Computed values

Formula, System, Functional, Remark, Threshold displacement energy (for any lasting damage) [eV], "Threshold displacement energy (for a Frenkel pair, not necessarily of the struck atom) [eV]"
InGaZnO4 (IGZO), "O recoil, layered, Ga/Zn-ordered structure, axes b < a < c, bonded to 1 Ga and 3 In, 182-atom cell at 0 K, kicked along [-0.93 1 -0.13], 51° from pointing at a bonded neighbour, on a line that passes 0.7 Å from the O atom 3.3 Å ahead", r²SCAN molecular dynamics, "this method missed its lab check in oxides; may be off, as a trajectory didn't conserve energy well", 19.7, 19.7